rigid-ion Morse (force field) run on TiSiO4 [Pnc2] (remark: doubtful: it relaxed to a cell whose proportions differ from the given one's by over 8%) finished: B0 = 174 GPa
DFT (PBEsol) run on Sr2NaLaIr [P4/mmm], in the Sr2CaLaIr lattice finished: calculated band gap = 0.00 eV
DFT (r2SCAN) run on MgZnS2 [Pmc21] finished: ΔEf = -1.31 eV per atom
vdW-DF-cx run on ordered In0.5Al0.5N [I-42d], -1% [001] uniaxial strain finished: volume per atom = 12.9 Å3/atom
hybrid DFT (HSE06) run on rock-salt BaO, +2.4% axial strain along [001] at fixed cross-section finished: average distance from each atom to its closest neighbor = 2.766 Å, shortest O–neighbor distance in the first coordination shell = 2.766 Å, longest O–neighbour distance in the first coordination sphere = 2.832 Å
MS2 run on BeZnS2 [R3m], (0001) in-plane biaxial strain of +0.8% finished: volume per atom = 17.0 Å3/atom
DFT (PBEsol) run on KRb3Tl4S4 [P3m1] finished: calculated band gap = 1.50 eV
hybrid DFT (HSE06) run on MnGeO3 [Pmma] (remark: not the ground state) finished: maximum atom-resolved spin moment = 4.316 μ_B; vs observed: MnGeO3 (orthorhombic, Pbca): ordered moment = 4.27 μB (for Mn, 1.1 K, Mn II site)
DFT (LDA) run on Sn2O3 [R-3], (0001) in-plane biaxial strain of -1.2% (remark: doubtful: it relaxed to a cell whose proportions differ from the given one's by over 8%) finished: volume per atom = 16.0 Å3/atom
rSCAN run on half-Heusler TiNiGe finished: volume per atom = 14.7 Å3/atom
DFT (PBEsol) run on FeCo2InGa3 [C2/m] (remark: doubtful) finished: ΔEf = -0.12 eV per atom
DFT (PBEsol) run on CoZrF6 [R-3], under 3 GPa pressure finished: net magnetization = 0.38 Bohr magnetons per atom
PBEsol+DMFT run on Na2MoBr6 [R-3], -4.5% axial strain along [11-20] at fixed cross-section finished: largest long-lived d-shell local moment in the paramagnetic state = 1.906 μ_B, largest equal-time local magnetic moment of any d shell = 2.353 μ_B, ratio of the quasiparticle effective mass to the band mass = 3.247
HSE06+D3(BJ) run on As2SeSCl2 [Pm] finished: volume per atom = 23.1 Å3/atom
r²SCAN+D3(BJ)-ATM+SOC run on BaMgIn3 [I-4m2], +1% biaxial strain in the (001) plane finished: electronic DOS in a window of about ±0.2 eV centered on the Fermi energy = 0.321 states/eV per atom, total energy per atom referenced to zero strain = 1.529 meV atom⁻¹, mean in-plane normal stress in the tension-positive convention = 0.766 GPa
PET-MAD-S 1.6 (machine-learned potential) run on brownmillerite Ba2In2O5, +1.2% [100] uniaxial strain finished: total energy per atom referenced to zero strain = 0.704 meV atom⁻¹, uniaxial normal stress (compression negative) = 1.078 GPa